Simulation summary

Calculations on the gas-phase reaction SiI(CH3)3 → Si(CH2)(CH3)2 + HI with CCSD(T)//ωB97M-V (remark: the same calculation in ωB97M-V missed its lab check on main-group barriers; the saddle lies below the separated products) yield an enthalpy of activation at 298 K for a single step of 292.1 kJ mol⁻¹.
With DFT-PBEsol, we obtain for HfO<sub>2</sub> in the tetragonal P42/nmc phase with 6.25% tin substitution on the cation sublattice (epitaxially strained to the (111) plane of the polar phase at 0% biaxial strain, in its own lowest-energy orientation, single Hf<sub>30</sub>Sn<sub>2</sub>O<sub>64</sub> SQS) (remark: not checked against measurements; the tetragonal cell is distorted, and is tetragonal only on average) a mean high-frequency relative permittivity of 5.13.
With r2SCAN+rVV10, we obtain for the etch step COF2(g) → COF (on 1 O and 1 Zn) + F (on 2 Zn) (COF2 breaking its C-F bond) on clean (10-10) face of ZnO in the wurtzite structure (periodic slab with a lateral area of 1.34 nm²) (remark: the saddle covers only a later part of the step) a scissile F–C bond length in the transition structure of 1.64 Å.
Calculations on CH₃CNC adsorbed on the Ru (10-15) facet with rev-vdW-DF2 yield a shortest C–Ru bond length between adsorbate and surface of 2.01 Å, a max. C-N bond length (adsorbate) of 1.35 Å, a d(C–C) in the adsorbate of 1.50 Å and an intra-adsorbate C–H bond length of 1.10 Å.
Calculations on Si(111) terminated with 1 ML Cl (one per top Si atom) and carrying an extra 1.7 Cl/nm² (lateral cell area of 1.15 nm²) with HSE06//r2SCAN+rVV10 (remark: a rebuilt layer, which a real surface needn't reach; r2SCAN+rVV10 missed its lab check on level shifts) yield a shift of the vacuum level from the unmodified surface, relative to the potential deep in the slab of 0.20 eV.
With r2SCAN+rVV10, we obtain for a surface N atom (bonded to 2 H and Si; accepting an H bond from N, donating an H bond to N; 1.0 Å below the surface's top heavy atom; one of 5 alike) of amorphous Si<sub>3</sub>N<sub>4</sub> surface with 4.3 NH<sub>2</sub> and 4.3 NH groups per nm² (remark: one small patch, and a learned potential made the glass; the surface is metastable, as it has a lower form) a N–H bond length of 1.01 Å, a N–Si bond length of 1.71 Å, a H···A distance as acceptor A in N–H···A of 2.12 Å and a H-to-acceptor separation in the H bond donated to nitrogen of 2.14 Å.
With HSE06 + Boltzmann transport with a constant mean free path, we obtain for LuPtGa (Pnma) (crystal structure from r2SCAN, cell edges b, a, c in order of increasing length) (remark: not checked against measurements) a three-axis-averaged transverse orbital Δρ/ρ(0) at Bℓ = 100 T nm (ℓ the mean free path) of 2.4 %, a three-axis-averaged transverse orbital Δρ/ρ(0) at Bℓ = 1000 T nm (ℓ the mean free path) of 50 %, a three-axis-averaged longitudinal orbital magnetoresistance at Bλ = 100 T·nm of 1.1 % and a three-axis-averaged longitudinal orbital magnetoresistance at Bλ = 1000 T·nm of 18 %.
Calculations on the reaction O-SiH2(NHtBu)* + H2O → O-SiH2(OH)* + tBuNH2 (co-reactant's ligand exchange; following O-H* + SiH2(NHtBu)2 → O-SiH2(NHtBu)* + tBuNH2; the grafted Si is bonded to one O of the surface) on SiO<sub>2</sub>(101) surface (α-cristobalite) bearing 4.9 OH/nm² as single silanols (1.63 nm² slab cell) with ωB97M-V//r2SCAN+rVV10 (remark: r2SCAN+rVV10 missed its lab check on barriers; the saddle covers only part of the step) yield an activation barrier relative to the adsorbed state of 0.59 eV, an E<sub>TS</sub> relative to separated reactants of -0.09 eV, a reverse activation energy from the adsorbed products of 1.02 eV and an overall energy barrier including desorption (largest rise from any state to a later one) of 0.79 eV.